tetragonal manganese rhodium oxide MnRhO$_4$ [I4$_1$md] by r2SCAN+U → cell volume per atom 10 Å³/atom
TiV5Mo6 [Immm] by r2SCAN meta-GGA → cell volume per atom 14 Å³/atom
monoclinic lead zirconium titanium oxide Pb$_2$ZrTiO$_6$ [Cm] by r2SCAN meta-GGA → cell volume per atom 14 Å³/atom
tetragonal V-Mn-Zn compound VMn$_2$Zn [P4/mmm] by r2SCAN meta-GGA → cell volume per atom 14 Å³/atom
triclinic C$_{16}$H$_{18}$OS [P-1] by r2SCAN+rVV10 → cell volume per atom 9 Å³/atom
monoclinic C$_9$H$_4$ClNO$_4$ [P2$_1$/c] by r2SCAN+rVV10 → cell volume per atom 11 Å³/atom
orthorhombic Ti-Al compound TiAl [Cmcm] by r2SCAN meta-GGA → cell volume per atom 16 Å³/atom
monoclinic Ag$_2$Fr$_2$SeS [P2$_1$/m] by r2SCAN+rVV10 → cell volume per atom 41 Å³/atom